Relaxed structures from a DFT study of these cases:
- a Si dangling bond (backed by three N) with added F near the interface of Si3N4 on GaN(1-100)
- a Si dangling bond (backed by three N) near the interface of Si3N4 on GaN(1-100)

They can include metastable forms and reference structures, such as a clean host or a free molecule. Learned potentials proposed many of the starting structures, and made any amorphous part.

A periodic cell (FGa80H18N150Si50, charge +1), relaxed in r2SCAN:
299
Lattice="12.7344 0 0 0 10.3688 0 -0.7444 -0.0573 24.4299" pbc="T T T"
Ga 7.799 2.586 0.436
Ga 4.695 2.413 0.457
Ga 10.956 2.452 0.501
N 4.565 4.455 0.538
N 1.431 9.598 0.611
N 10.857 9.708 0.644
Ga 1.468 2.529 0.674
N 10.834 4.471 0.744
N 1.288 4.575 0.705
N 7.703 4.6 0.695
N 4.739 9.684 0.84
Ga 1.278 7.684 0.924
Ga 4.56 7.74 0.929
Ga 10.838 7.74 0.918
Ga 7.717 7.71 0.96
N 7.773 9.649 0.972
N 9.353 1.951 1.52
Ga 12.542 10.338 1.512
N 3.101 1.926 1.604
N 12.54 1.923 1.552
N 6.264 1.984 1.574
Ga 2.952 5.129 1.586
Ga 3.036 10.334 1.641
Ga 9.366 0.012 1.716
Ga 6.113 5.12 1.692
Ga 9.283 5.139 1.744
Ga 12.441 5.149 1.707
Ga 6.224 0.047 1.793
N 2.918 7.082 1.755
N 6.109 7.058 1.84
N 9.29 7.081 1.873
N 12.411 7.11 1.852
Ga 12.513 2.545 3.438
Ga 9.335 2.558 3.438
N 12.518 9.725 3.418
Ga 3.019 2.56 3.453
Ga 6.177 2.569 3.456
N 2.963 4.514 3.45
N 6.122 4.509 3.518
N 12.482 4.497 3.523
N 2.971 9.698 3.475
N 9.35 9.72 3.542
N 9.298 4.498 3.552
Ga 2.933 7.735 3.577
Ga 6.123 7.75 3.627
Ga 9.305 7.756 3.649
Ga 12.47 7.766 3.627
N 6.157 9.713 3.587
N 1.392 1.936 4.373
N 4.587 1.933 4.419
N 7.757 1.935 4.413
N 10.927 1.932 4.395
Ga 1.363 5.144 4.414
Ga 4.528 5.156 4.441
Ga 4.545 10.35 4.45
Ga 1.369 10.351 4.383
Ga 10.953 10.352 4.423
Ga 10.9 5.148 4.471
Ga 7.708 5.157 4.472
N 1.345 7.103 4.491
N 4.517 7.11 4.509
N 7.706 7.109 4.54
N 10.894 7.104 4.544
Ga 7.754 10.355 4.471
Ga 1.372 2.566 6.241
N 1.36 9.709 6.235
Ga 4.558 2.575 6.271
Ga 7.731 2.572 6.274
Ga 10.918 2.562 6.262
N 1.365 4.519 6.267
N 4.535 4.527 6.286
N 7.702 4.521 6.307
N 10.894 4.512 6.308
Ga 1.348 7.749 6.315
Ga 4.523 7.757 6.336
N 4.524 9.713 6.281
N 7.724 9.71 6.291
N 10.932 9.707 6.268
Ga 10.889 7.748 6.356
Ga 7.701 7.755 6.359
Ga 2.932 -0.015 7.191
Ga 6.122 -0.009 7.185
N -0.214 1.928 7.194
N 2.957 1.941 7.199
N 6.139 1.947 7.225
N 9.328 1.933 7.202
Ga 12.504 5.146 7.205
Ga 2.947 5.161 7.22
Ga 6.116 5.167 7.242
Ga 9.294 5.152 7.237
N 2.931 7.116 7.249
N 12.494 7.103 7.24
Ga -0.211 10.342 7.19
Ga 9.327 10.347 7.172
N 6.104 7.123 7.279
N 9.289 7.104 7.268
Ga 2.959 2.591 9.047
N -0.23 4.502 9.047
N -0.209 9.697 9.033
N 2.929 9.722 9.033
N 6.103 9.734 9.007
N 9.301 9.694 8.983
Ga -0.213 2.552 9.051
Ga 6.132 2.601 9.08
Ga 9.317 2.569 9.054
N 2.958 4.54 9.073
N 6.11 4.547 9.09
N 9.268 4.516 9.082
Ga -0.267 7.74 9.063
Ga 9.259 7.739 9.1
Ga 2.92 7.766 9.072
Ga 6.094 7.778 9.115
Ga 4.523 0.033 9.921
Ga 7.717 -0.006 9.883
Ga 10.894 10.317 9.883
N 1.391 1.927 10.01
N 10.924 1.903 9.975
N 4.526 1.997 10.037
N 7.734 1.958 10.007
Ga 1.354 5.144 9.981
Ga 10.889 5.113 9.957
Ga 4.539 5.186 10.048
N 1.321 7.105 9.992
N 4.485 7.14 10.044
N 10.871 7.063 9.972
Ga 1.367 10.34 10.005
Ga 7.681 5.171 10.057
N 7.666 7.121 10.073
N 10.875 9.616 11.65
N 7.7 9.7 11.656
N 4.546 9.776 11.712
Ga 10.955 2.486 11.829
N 10.895 4.439 11.776
N 1.372 4.497 11.818
Ga 10.807 7.681 11.79
Ga 1.258 7.76 11.79
Ga 1.426 2.539 11.851
Ga 7.763 2.613 11.862
Ga 4.528 2.685 11.892
N 4.55 4.643 11.931
N 7.63 4.568 11.925
Ga 4.407 7.82 11.853
Ga 7.613 7.778 11.932
N 1.392 9.706 11.876
Ga 6.175 0.06 12.572
Ga 9.309 10.172 12.607
N 6.142 1.985 12.667
Ga -0.254 5.048 12.724
Ga -0.303 10.237 12.694
N -0.121 1.817 12.758
N 9.354 1.761 12.782
Ga 9.308 4.986 12.796
Ga 2.885 5.2 12.839
N 9.261 6.965 12.816
N -0.334 7.093 12.757
Ga 3.074 10.315 12.837
N 2.729 7.145 12.873
N 3.002 1.923 12.998
N 5.946 7.383 12.976
Ga 6.089 5.312 13.056
H 6.141 2.169 13.673
H 11.785 9.736 14.01
N 8.931 9.231 14.205
N -0.307 3.983 14.308
N 3.754 9.159 14.294
N 9.308 3.9 14.378
Si -0.324 7.625 14.439
Si 2.534 8.015 14.45
Si 5.395 8.561 14.401
N 6.315 9.976 14.399
Si 9.555 2.201 14.497
Si -0.117 2.324 14.463
N 3.115 4.332 14.477
Si 9.271 7.585 14.488
Si 2.906 2.629 14.657
N 0.966 8.779 14.868
N 6.009 4.994 15.003
N 11.14 1.741 15.109
N 10.853 7.605 15.109
Si 7.836 10.062 15.186
N 0.307 6.296 15.271
N 1.4 2.082 15.427
H 11.107 0.827 15.547
Si 4.477 4.393 15.535
N 8.412 6.337 15.512
N 8.541 1.258 15.613
Si -0.437 4.864 15.696
N 4.28 2.622 15.792
N 2.784 6.987 15.782
N 5.539 7.564 15.783
Si 9.16 4.706 15.852
Si 6.75 6.308 16.048
H 10.87 7.362 16.095
H 7.314 3.568 16.506
N 10.793 4.915 16.478
N 7.682 9.056 16.549
Si 1.344 6.515 16.569
Si 0.861 9.338 16.577
H 1.651 4.242 16.707
Si 4.182 7.067 16.709
H 6.707 8.827 16.719
N 8.257 3.591 16.896
N 2.205 -0.022 16.957
N 4.269 5.328 17.01
N 0.859 4.765 17.109
Si 1.631 1.628 17.182
Si 8.643 1.904 17.279
Si 4.452 2.188 17.449
N 0.819 7.842 17.468
N 12.128 9.918 17.548
H 9.921 9.786 17.569
N 4.803 0.539 17.949
N 6.616 6.242 17.903
Si 8.545 9.489 17.941
N 0.203 2.154 18.065
N 2.865 2.447 18.141
Si 10.864 5.443 18.084
N 3.829 8.054 18.096
Si 3.44 9.77 18.075
N 10.143 2.145 18.18
N 5.653 3.25 18.204
N 7.753 0.685 18.299
Si 5.395 5.054 18.259
N 10.962 7.127 18.294
Si -0.537 8.309 18.378
Si 11.569 1.046 18.482
Si 0.446 3.791 18.66
H 2.361 6.156 18.793
N 9.375 5.185 18.933
Si 6.209 0.257 18.994
N 8.478 8.098 18.954
N 11.652 4.321 19.129
F 1.419 0.508 19.291
Si 10.031 3.555 19.326
Si 6.886 7.505 19.272
Si 3.441 6.943 19.416
Si 9.588 6.901 19.379
N 6.046 8.987 19.384
N 2.499 9.924 19.573
N 4.763 5.812 19.711
Si 5.86 2.754 19.878
Si 2.815 2.875 19.882
N 1.617 4.171 19.884
H 7.566 4.348 19.86
N -0.054 8.469 19.972
H 5.353 8.926 20.128
N 11.121 0.453 20.178
N 6.039 1.154 20.478
N 4.382 3.256 20.467
N 7.019 3.828 20.55
Si 1.54 8.907 20.562
N 2.818 7.739 20.803
N 9.52 2.865 20.853
H -0.584 3.371 20.927
N 10.005 6.886 20.996
N 6.898 7.205 20.991
Si 4.795 4.771 21.125
Si 11.909 9.542 21.083
N 2.27 1.907 21.156
H 10.688 6.154 21.211
H 7.083 6.253 21.272
Si 10.675 1.706 21.434
N -0.56 2.497 21.436
Si 1.753 4.967 21.478
H 3.03 1.479 21.677
Si 8.082 3.231 21.843
N 0.704 9.776 21.802
N 3.355 5.131 21.897
Si 0.98 2.325 22.172
Si 5.913 0.998 22.271
N 1.164 6.39 22.355
Si 9.807 7.84 22.362
Si 6.953 8.254 22.433
N 10.981 9.096 22.433
H 11.552 3.896 22.452
Si 2.624 7.436 22.522
N 8.524 9.031 22.62
N 5.751 9.573 22.648
N 1.173 3.929 22.67
N 5.597 4.83 22.685
N 8.466 4.602 22.839
N 11.443 4.837 22.836
N 7.151 2.097 22.867
N 10.177 1.337 23.096
N 2.694 9.166 23.087
N 4.447 1.249 23.283
Si 9.85 10.046 23.327
Si 0.312 5.209 23.437
Si 4.084 5.262 23.44
Si 1.216 10.075 23.382
Si 7.007 5.322 23.518
Si 4.196 9.912 23.514
N 1.008 1.383 23.574
Si 9.958 5.168 23.572
N 6.912 7.021 23.642
N 9.932 6.837 23.712
N 3.754 6.899 23.677
H 0.004 6.787 24.103
H 6.968 9.85 24.417

A periodic cell (FGa80H18N150Si50, charge +1), relaxed in r2SCAN:
299
Lattice="12.7344 0 0 0 10.3688 0 -0.7444 -0.0573 24.4299" pbc="T T T"
H 7.711 9.921 0
Ga 4.684 2.438 0.456
Ga 10.931 2.446 0.544
Ga 7.783 2.601 0.469
N 4.562 4.49 0.549
N 1.417 9.602 0.606
Ga 1.459 2.534 0.686
N 1.285 4.579 0.72
N 7.693 4.615 0.717
N 10.836 9.69 0.691
N 10.823 4.464 0.765
N 4.73 9.705 0.849
Ga 1.267 7.69 0.933
Ga 4.555 7.764 0.942
Ga 7.71 7.723 0.978
Ga 10.829 7.732 0.957
N 7.766 9.661 0.985
Ga 12.535 10.334 1.523
N 3.095 1.938 1.603
N 12.535 1.919 1.562
N 6.248 1.996 1.58
N 9.334 1.953 1.553
Ga 2.95 5.14 1.593
Ga 3.027 10.347 1.638
Ga 9.352 0.016 1.747
Ga 6.106 5.136 1.708
Ga 12.438 5.146 1.719
Ga 6.216 0.06 1.8
Ga 9.275 5.141 1.762
N 2.911 7.092 1.754
N 6.1 7.072 1.848
N 9.275 7.079 1.892
N 12.407 7.104 1.868
Ga 12.522 2.54 3.446
N 12.53 9.72 3.424
Ga 3.028 2.563 3.453
Ga 6.184 2.574 3.461
Ga 9.341 2.558 3.456
N 2.974 4.516 3.451
N 6.132 4.511 3.524
N 12.493 4.49 3.53
N 2.98 9.701 3.47
N 9.309 4.496 3.564
Ga 2.94 7.738 3.575
Ga 6.131 7.755 3.632
Ga 12.48 7.763 3.638
N 6.169 9.716 3.589
N 9.36 9.714 3.559
Ga 9.312 7.753 3.663
N 1.405 1.931 4.369
N 4.596 1.931 4.412
N 7.763 1.932 4.414
N 10.939 1.924 4.397
Ga 1.376 5.141 4.413
Ga 4.538 5.157 4.439
Ga 1.382 10.348 4.383
Ga 10.967 10.346 4.429
Ga 4.555 10.35 4.444
Ga 10.914 5.142 4.475
Ga 7.72 5.155 4.474
N 1.358 7.098 4.489
N 4.524 7.109 4.5
N 7.713 7.104 4.538
N 10.904 7.097 4.545
Ga 7.766 10.354 4.476
Ga 1.398 2.556 6.235
N 1.389 9.698 6.229
Ga 4.583 2.568 6.261
Ga 7.758 2.564 6.27
Ga 10.944 2.55 6.261
N 1.393 4.508 6.26
N 4.561 4.519 6.276
N 7.732 4.51 6.3
N 10.921 4.499 6.306
Ga 1.375 7.739 6.31
Ga 4.547 7.751 6.325
N 4.554 9.706 6.271
N 7.763 9.7 6.289
N 10.963 9.694 6.268
Ga 7.728 7.747 6.351
Ga 10.916 7.737 6.355
Ga 6.158 -0.018 7.165
N -0.185 1.912 7.182
N 2.986 1.929 7.183
N 6.166 1.936 7.208
N 9.354 1.917 7.192
Ga -0.202 5.131 7.196
Ga 9.322 5.138 7.228
Ga 2.976 5.152 7.207
Ga 6.145 5.157 7.223
N -0.212 7.085 7.226
N 2.96 7.104 7.233
N 6.132 7.11 7.25
Ga -0.179 10.328 7.186
Ga 2.963 10.343 7.181
Ga 9.365 10.333 7.176
N 9.315 7.09 7.253
Ga -0.172 2.527 9.038
Ga 9.358 2.545 9.041
Ga 3.002 2.576 9.026
N -0.192 4.478 9.032
Ga -0.221 7.717 9.048
N -0.157 9.672 9.022
N 2.983 9.704 9.017
N 6.167 9.717 8.976
N 9.362 9.673 8.99
Ga 6.178 2.587 9.058
N 3.002 4.525 9.054
N 6.156 4.529 9.06
N 9.307 4.492 9.066
Ga 9.301 7.72 9.08
Ga 2.969 7.75 9.055
Ga 6.143 7.764 9.077
Ga 4.59 0.024 9.878
Ga 10.928 5.088 9.937
N 10.909 7.039 9.942
Ga 7.768 10.344 9.869
Ga 10.962 10.277 9.899
N 1.438 1.896 9.978
N 7.774 1.937 9.992
N 10.964 1.863 9.95
N 4.574 1.983 10.005
Ga 1.396 5.127 9.956
Ga 7.72 5.149 10.032
Ga 4.592 5.17 10.014
N 1.369 7.086 9.962
N 4.549 7.122 9.998
N 7.707 7.099 10.037
Ga 1.418 10.311 9.992
N 7.775 9.676 11.639
N 10.918 4.388 11.742
N 10.992 9.572 11.686
N 4.655 9.772 11.656
Ga 10.992 2.449 11.792
Ga 1.491 2.514 11.808
Ga 7.813 2.591 11.844
N 1.431 4.456 11.777
Ga 10.858 7.63 11.761
Ga 1.321 7.721 11.77
Ga 4.513 7.814 11.799
Ga 4.599 2.662 11.858
N 7.669 4.542 11.896
N 4.63 4.609 11.884
Ga 7.665 7.752 11.885
N 1.46 9.681 11.862
Ga 6.263 0.04 12.575
N -0.284 6.92 12.647
Ga 9.391 10.143 12.579
N -0.077 1.859 12.715
N 6.2 1.96 12.66
Ga -0.215 4.935 12.684
N 2.881 7.09 12.736
N 9.404 1.728 12.765
Ga 9.347 4.96 12.754
Ga 2.963 5.157 12.755
N 9.285 6.938 12.761
Ga -0.199 10.243 12.75
Ga 3.17 10.323 12.763
N 3.071 1.922 12.956
Ga 6.138 5.294 13.036
N 6.03 7.364 12.954
H 6.193 2.164 13.662
N 3.877 9.157 14.151
N 9.048 9.217 14.179
H 12.013 9.943 14.16
N 9.304 3.882 14.336
Si -0.289 7.344 14.316
Si 2.689 7.981 14.254
Si -0.08 2.387 14.407
N -0.259 4.058 14.357
N 3.163 4.346 14.417
Si 9.29 7.545 14.431
Si 5.491 8.555 14.382
N 6.443 9.949 14.421
Si 9.61 2.201 14.469
Si 2.942 2.65 14.612
N 1.046 8.408 14.57
N 6.016 4.981 14.992
N 10.887 7.472 14.982
N 11.192 1.819 15.094
Si 7.975 10.038 15.187
N 1.429 2.077 15.305
H 11.227 0.883 15.471
Si 4.47 4.415 15.53
N 8.412 6.315 15.477
N 8.646 1.236 15.625
N 0.281 6.282 15.559
N 4.252 2.649 15.821
Si 9.15 4.681 15.808
N 2.849 7.251 15.79
N 5.62 7.589 15.792
Si -0.369 4.781 15.878
H 10.927 7.111 15.925
Si 6.753 6.271 16.035
Si 1.224 7.544 16.111
H 7.297 3.502 16.378
N 10.744 4.825 16.498
N 8.015 9.034 16.567
Si 4.22 7.132 16.719
H 7.104 8.606 16.723
N 2.43 0.006 16.832
N 8.206 3.573 16.837
H 10.733 9.723 16.887
Si 1.612 1.577 16.976
H 1.581 4.452 17.041
N 4.264 5.383 16.976
N 0.604 4.233 17.241
Si 8.66 1.93 17.265
N 0.459 8.341 17.395
Si 4.369 2.225 17.488
N 0.056 0.791 17.632
Si 1.138 9.844 17.846
N 6.602 6.258 17.925
N 10.565 9.701 17.901
N 4.863 0.62 18.04
Si 8.724 9.453 18.047
N 2.73 2.432 18.139
Si 10.736 5.325 18.091
N 3.932 8.094 18.121
Si 3.545 9.819 18.076
N 5.568 3.296 18.242
N 7.879 0.643 18.321
N 10.118 2.214 18.253
Si 5.344 5.095 18.264
N 10.831 6.972 18.313
Si 11.828 8.268 18.394
Si 11.258 0.923 18.609
H 2.273 6.34 18.722
Si 0.366 3.975 18.912
Si 6.298 0.294 19.029
N 9.229 5.104 18.977
N 8.489 8.076 19.026
N 2.179 9.837 19.211
F 0.237 2.405 19.289
N 11.525 4.381 19.291
Si 6.864 7.52 19.286
Si 3.394 7.005 19.407
N 6.099 9.035 19.414
Si 9.948 3.558 19.462
Si 9.502 6.786 19.453
N 4.685 5.818 19.716
Si 5.772 2.771 19.905
Si 2.716 2.906 19.861
N 1.669 4.359 19.936
H 7.463 4.385 19.902
N -0.219 8.637 19.877
H 5.359 8.977 20.109
N 10.989 0.51 20.337
N 6.073 1.191 20.504
N 4.284 3.236 20.511
Si 1.48 8.984 20.477
N 6.914 3.865 20.593
N 2.749 7.809 20.801
N 9.416 2.849 20.941
H 12.022 3.324 21.037
N 10.011 6.856 21.039
N 6.86 7.209 21.003
N 2.087 1.867 21.053
Si 4.761 4.771 21.137
Si 11.831 9.583 21.15
H 10.705 6.137 21.273
H 6.841 6.247 21.301
Si 1.77 5.036 21.536
H 2.854 1.42 21.552
Si 10.568 1.728 21.583
N 12.033 2.55 21.688
N 0.662 9.762 21.789
Si 7.988 3.263 21.893
N 3.362 5.194 21.939
Si 0.921 2.355 22.204
Si 5.895 1.02 22.299
N 1.155 6.433 22.401
Si 9.777 7.824 22.397
Si 6.919 8.264 22.447
H 11.551 3.916 22.543
Si 2.606 7.494 22.521
N 10.957 9.078 22.506
N 8.498 9.024 22.625
N 1.176 3.958 22.68
N 5.588 4.851 22.702
N 5.733 9.598 22.665
N 7.108 2.121 22.918
N 8.442 4.622 22.865
N 11.435 4.887 22.873
N 2.677 9.215 23.082
N 10.083 1.315 23.202
N 4.418 1.275 23.284
Si 9.803 10.017 23.39
Si 1.196 10.085 23.375
Si 0.302 5.238 23.465
Si 4.094 5.323 23.465
Si 6.993 5.344 23.545
Si 4.177 9.941 23.527
N 1.013 1.389 23.581
Si 9.94 5.175 23.603
N 3.757 6.965 23.676
N 6.88 7.04 23.66
N 9.878 6.839 23.754
H -0.039 6.79 24.132

A periodic cell (FGa80H18N150Si50, charge -1), relaxed in r2SCAN:
299
Lattice="12.7344 0 0 0 10.3688 0 -0.7444 -0.0573 24.4299" pbc="T T T"
H 7.668 9.923 0.002
Ga 4.658 2.432 0.446
Ga 7.761 2.606 0.436
Ga 10.916 2.424 0.523
N 4.543 4.471 0.545
N 1.397 9.592 0.645
Ga 1.441 2.51 0.657
N 1.274 4.562 0.719
N 7.676 4.625 0.69
N 10.81 9.671 0.698
N 10.806 4.443 0.777
Ga 1.249 7.672 0.915
Ga 7.692 7.715 0.945
Ga 10.813 7.714 0.946
Ga 4.534 7.751 0.91
N 4.708 9.698 0.861
N 7.745 9.654 0.985
N 9.312 1.95 1.544
Ga 12.512 10.325 1.52
N 3.071 1.931 1.601
N 12.518 1.91 1.562
N 6.233 1.998 1.578
Ga 2.94 5.135 1.581
Ga 3.006 10.338 1.639
Ga 9.331 0.013 1.737
Ga 6.092 5.136 1.681
Ga 9.252 5.139 1.742
Ga 12.419 5.135 1.706
Ga 6.198 0.062 1.793
N 2.899 7.085 1.753
N 6.081 7.072 1.833
N 9.249 7.077 1.886
N 12.39 7.09 1.867
Ga 12.508 2.542 3.435
Ga 3.01 2.566 3.442
Ga 6.17 2.582 3.448
Ga 9.325 2.563 3.439
N 2.962 4.52 3.448
N 12.511 9.721 3.43
N 6.119 4.521 3.511
N 12.481 4.493 3.528
N 2.966 9.705 3.479
N 9.292 4.502 3.556
Ga 2.928 7.742 3.565
Ga 6.115 7.761 3.613
Ga 9.293 7.76 3.65
Ga 12.465 7.764 3.628
N 6.154 9.723 3.59
N 9.341 9.721 3.558
Ga 4.541 -0.009 4.441
N 1.389 1.939 4.369
N 4.581 1.942 4.41
N 7.748 1.944 4.412
N 10.922 1.934 4.393
Ga 1.364 5.149 4.405
Ga 4.528 5.166 4.429
Ga 1.366 10.355 4.38
Ga 10.95 10.355 4.424
Ga 7.75 -0.004 4.471
Ga 7.705 5.166 4.464
Ga 10.897 5.15 4.463
N 1.345 7.107 4.486
N 4.513 7.119 4.497
N 7.695 7.115 4.534
N 10.886 7.106 4.54
Ga 1.388 2.573 6.231
N 1.379 9.715 6.23
Ga 4.572 2.586 6.258
Ga 7.746 2.582 6.267
Ga 10.932 2.568 6.255
N 1.384 4.525 6.255
N 4.552 4.537 6.272
N 7.72 4.529 6.295
N 10.91 4.517 6.299
Ga 1.365 7.756 6.305
Ga 4.539 7.769 6.319
Ga 7.715 7.765 6.345
Ga 10.903 7.753 6.348
N 4.543 9.724 6.271
N 7.749 9.719 6.286
N 10.95 9.711 6.266
Ga 2.953 -0.005 7.181
Ga 6.146 0.004 7.166
Ga 9.351 -0.014 7.172
N -0.196 1.933 7.178
N 9.343 1.939 7.191
N 2.975 1.951 7.184
N 6.154 1.959 7.209
Ga -0.212 5.152 7.19
Ga 2.967 5.172 7.205
Ga 6.135 5.178 7.224
Ga 9.311 5.159 7.226
N 2.951 7.126 7.229
N 9.303 7.112 7.249
N 12.511 7.107 7.22
Ga -0.191 10.348 7.183
N 6.122 7.132 7.251
Ga -0.179 2.555 9.038
Ga 2.994 2.604 9.032
Ga 9.352 2.573 9.046
N -0.196 4.505 9.022
Ga -0.23 7.744 9.046
N -0.164 9.699 9.016
N 2.976 9.732 9.016
N 6.156 9.745 8.975
N 9.349 9.701 8.982
Ga 6.169 2.615 9.066
N 9.301 4.521 9.063
N 2.996 4.553 9.05
N 6.15 4.558 9.062
Ga 9.292 7.747 9.081
Ga 2.964 7.777 9.055
Ga 6.138 7.791 9.083
Ga 7.758 0.007 9.872
Ga 4.582 0.056 9.886
N 10.961 1.896 9.949
Ga 10.926 5.117 9.938
N 10.902 7.068 9.933
Ga 10.95 10.311 9.892
N 1.43 1.928 9.981
N 4.565 2.015 10.013
N 7.768 1.969 9.991
Ga 1.388 5.155 9.957
Ga 4.584 5.2 10.023
Ga 7.716 5.18 10.042
N 1.364 7.114 9.953
N 7.702 7.131 10.042
N 4.543 7.153 9.998
Ga 1.411 10.342 9.995
N 7.765 9.714 11.635
N 10.93 4.423 11.733
N 10.976 9.605 11.662
N 4.647 9.811 11.66
Ga 1.479 2.547 11.825
Ga 11.003 2.482 11.807
N 1.424 4.493 11.773
Ga 10.852 7.665 11.761
Ga 1.32 7.755 11.767
Ga 4.512 7.853 11.806
Ga 7.82 2.624 11.857
Ga 4.585 2.698 11.882
N 4.62 4.646 11.888
N 7.67 4.576 11.897
Ga 7.675 7.791 11.909
N 1.46 9.711 11.854
Ga 6.259 0.072 12.594
N -0.285 6.979 12.633
Ga 9.388 10.181 12.581
N 9.415 1.766 12.75
N -0.071 1.858 12.726
N 6.197 1.997 12.663
Ga -0.215 4.976 12.71
N 2.88 7.14 12.73
Ga -0.211 10.26 12.737
Ga 3.163 -0.006 12.775
Ga 9.357 4.995 12.762
Ga 2.949 5.203 12.764
N 9.296 6.969 12.764
N 3.05 1.958 12.974
Ga 6.136 5.334 13.047
N 6.028 7.401 12.952
H 6.199 2.199 13.665
H 11.994 9.885 14.119
N 3.882 9.21 14.164
N 9.026 9.238 14.15
N 9.35 3.918 14.321
N -0.262 4.03 14.333
Si -0.274 7.416 14.31
Si 2.699 8.03 14.267
Si -0.07 2.37 14.447
N 3.132 4.385 14.414
Si 5.495 8.589 14.402
N 6.441 9.987 14.431
Si 9.624 2.227 14.473
Si 9.301 7.583 14.456
Si 2.9 2.692 14.647
N 1.072 8.455 14.632
N 5.994 5.036 14.982
N 10.905 7.501 14.981
N 11.199 1.782 15.091
Si 8.003 10.081 15.205
N 1.424 2.107 15.396
N 0.343 6.256 15.389
Si 4.446 4.482 15.518
N 8.422 6.341 15.466
H 11.173 0.886 15.562
N 8.632 1.294 15.57
N 2.916 7.221 15.738
N 4.263 2.706 15.786
Si 9.202 4.716 15.809
Si -0.327 4.803 15.843
N 5.616 7.62 15.808
H 10.953 7.268 15.968
Si 6.766 6.303 16.053
Si 1.29 7.425 16.107
H 7.335 3.571 16.341
N 10.802 4.815 16.484
N 7.962 9.067 16.545
H 7.027 8.666 16.566
N 8.245 3.636 16.798
Si 4.223 7.164 16.764
H 5.191 0.203 16.924
N 2.233 0.054 16.979
N 4.235 5.396 16.991
Si 1.614 1.668 17.159
Si 8.61 1.962 17.246
N 0.656 4.463 17.241
H 1.588 4.86 17.159
Si 4.399 2.319 17.437
N 0.729 7.957 17.562
N 4.809 0.596 17.793
Si 0.966 9.658 17.815
N 6.573 6.237 17.897
N 11.954 9.878 17.894
N 7.573 0.977 18.149
Si 10.871 5.235 18.116
N 0.212 1.94 18.247
N 10.084 2.095 18.242
N 2.853 2.449 18.173
N 5.589 3.32 18.224
N 3.886 8.079 18.196
Si 8.249 9.428 18.198
Si 5.339 5.091 18.259
N 10.921 6.902 18.332
H 9.627 9.919 18.334
Si 3.389 9.804 18.438
Si 12.005 8.153 18.459
Si 11.434 0.984 18.667
Si 0.373 3.631 18.723
H 2.318 6.172 18.834
N 6.564 9.132 18.814
Si 6.233 0.35 18.971
N 9.333 5 18.967
N 8.528 7.851 19.032
Si 6.882 7.534 19.234
N 11.586 4.135 19.255
N 1.852 9.76 19.262
Si 9.959 3.433 19.41
Si 9.571 6.67 19.445
Si 3.393 6.946 19.455
N 4.701 5.762 19.74
Si 2.763 2.822 19.893
Si 5.854 2.763 19.869
N 1.573 4.112 19.93
H 7.489 4.445 19.943
F 4.15 10.036 19.909
N -0.285 8.292 20.094
N 11.026 0.439 20.37
N 6.111 1.184 20.493
N 4.338 3.153 20.51
Si 1.341 8.807 20.53
N 6.946 3.866 20.589
N 2.696 7.734 20.831
N 9.421 2.781 20.939
H 12.042 3.29 20.939
N 2.054 1.753 21
N 6.623 7.388 20.962
Si 4.755 4.686 21.127
N 9.96 6.737 21.08
H 2.596 0.94 21.249
H 5.951 6.692 21.237
Si 11.792 9.463 21.169
H 10.684 6.063 21.346
Si 1.728 4.922 21.484
Si 10.587 1.669 21.565
N 12.05 2.514 21.593
N 0.615 9.677 21.846
Si 8.005 3.226 21.87
N 3.328 5.081 21.907
Si 0.913 2.272 22.158
Si 5.84 1.033 22.283
N 1.142 6.327 22.404
Si 9.727 7.767 22.388
Si 6.865 8.318 22.428
H 11.532 3.865 22.479
Si 2.56 7.452 22.529
N 10.912 9.008 22.538
N 8.466 9.004 22.615
N 1.18 3.86 22.683
N 5.564 4.843 22.688
N 5.709 9.64 22.729
N 7.081 2.112 22.905
N 8.434 4.58 22.868
N 11.425 4.806 22.899
N 2.653 9.174 23.125
N 10.104 1.283 23.207
N 4.372 1.289 23.3
Si 0.305 5.138 23.444
Si 4.052 5.271 23.432
Si 1.16 10.037 23.394
Si 9.783 9.983 23.381
Si 6.983 5.353 23.489
Si 4.142 9.954 23.534
N 0.962 1.342 23.57
Si 9.924 5.133 23.601
N 6.841 7.05 23.621
N 3.716 6.906 23.663
N 9.839 6.795 23.766
H -0.007 6.83 24.085
